Computed values

IrAl in Pm-3m, on the lattice of NiAl; DFT (PBE); average nearest-neighbor distance 2.507 Å; average Ir-site bond length (8 nearest neighbors) 2.507 Å